First-principles data

We ran LDA on a neutral Hg vacancy in ordered Hg0.5Zn0.5S (P3m1) (36-atom cell, from the pure elements) (remark: doubtful: it includes the strain energy of another functional's geometry) and found that its defect formation energy is 2.38 eV.